{"compound": "Ni3ZnPt2", "space_group": "C2/m", "method": "PET-OMat-S (machine-learned potential)", "remark": "doubtful: the cell and its end members may not have kept one structure", "energy relative to the composition-weighted average of NiZn and NiPt in their P4/mmm forms [meV/atom]": -33.14}